Calculated properties

According to r2SCAN, CaP (P-62m, hexagonal) has a bulk modulus B of 56 GPa.
According to PBEsol, Hf5OsGe3 (P63/mcm) has a bulk modulus B of 138 GPa.
According to PBEsol, ScW2C3 (P6_3/mmc, hexagonal) has a bulk modulus B of 312 GPa.
At the r2SCAN level, In3GaSe3 (Pnnm, orthorhombic) shows a bulk modulus B of 28 GPa.